MACE-MPA-0 (machine-learned potential) run on tetragonal Hf4MnRh3 [P4/mmm] finished: G_VRH = 51.91 GPa, aggregate Young's modulus Y (VRH) = 140.6 GPa, C11 = 222.7 GPa, C12 = 123.8 GPa, C13 = 136.5 GPa, C33 = 208.9 GPa
DFT (PBEsol) run on tetragonal YHfIr2 [P4/mmm] finished: mean atomic volume = 18.2 Å3/atom
DFT (PBEsol) run on trigonal Ti3TaAl2C2 [P3m1], Nb substitutional on Ti (Nb_Ti) (site 2 of 3), site fraction 1/12 finished: D(E) averaged from about 0.4 eV below to about 0.4 eV above E_F = 0.359 states/eV per atom
HSE06 hybrid DFT run on SrPt2CuGa [I-4m2], Pd substituting for Cu, 1 in 5 finished: D(E) averaged from about 0.4 eV below to about 0.4 eV above E_F = 0.327 states/eV per atom